DFT results

Calculations on Σ3 (111)[1-10] symmetric tilt grain-boundary diffusion of the substitutional Ag–vacancy pair, vacancy on Ru sites, in CsCl-type RuAl with GGA-PBEsol (remark: not checked against measurements) yield a segregation energy relative to the same defect in bulk RuAl (negative = favourable) of -1.27 eV.

Calculations on diffusion of the Al self-interstitial along the coincidence interface of RuAl(110) with Ti(0001) (matched at 10:18 surface cells, rotated by 5.3°, Ti strained by -2.2% and -4.2%) with r²SCAN (remark: this method missed its lab check; an idealized interface; metastable, as the host can rebuild around the defect; the defect's lowest form includes an antisite, and might come apart) yield a segregation energy relative to the same defect in bulk RuAl (negative = favourable) of -1.86 eV.